Calculations on interstitial H near the interface of SiO2 on Si(001) (model 2) (0.4 Å into the Si from interface 2, bonded to 2 Si at charge +1, bonded to 1 Si at charge -1) with HSE (remark: one site in one model; a metastable level; this method missed its lab check; includes rebonding) yield a vertical transition level relative to the Si valence band maximum, q = 0 → -1 of 1.15 eV, an energy gained by relaxing the defect in charge state -1 from the geometry of charge state 0 of 0.36 eV, a vertical transition level relative to the Si valence band maximum, q = -1 → 0 of 0.36 eV, an energy gained by relaxing the defect in charge state 0 from the geometry of charge state -1 of 0.43 eV and a configuration coordinate displacement ΔQ for the 0/-1 transition of 2.4 amu^½ Å.